## CoLa2B10 (#55)
r2SCAN meta-GGA results
mean atomic volume: 10.4 A^3/atom